| Compound | Space group | Method | Result |
|---|---|---|---|
| orthorhombic O17 Pb15 Ti1 | Pmm2, no. 25 | the study of doping limits (r2SCAN+rVV10, against HSE06's band edges) | n-type doping limit below the conduction band minimum -0.37 eV |
| AlSb | F-43m | the study of doping limits (r2SCAN, against HSE06's band edges) | n-type doping limit below the conduction band minimum -0.04 eV; lowest Fermi level attainable by p-type doping, referenced to the VBM -0.58 eV |
| garnet-type LLGG | - | the study of doping limits (r2SCAN, against HSE06's band edges) | n-type doping limit below the conduction band minimum 0.02 eV; lowest Fermi level attainable by p-type doping, referenced to the VBM 0.77 eV |
| hexagonal LiBC (lithium borocarbide) | P6_3/mmc, no. 194 | the study of doping limits (r2SCAN, against HSE06's band edges) | n-type doping limit below the conduction band minimum -0.995 eV; lowest Fermi level attainable by p-type doping, referenced to the VBM -0.62 eV |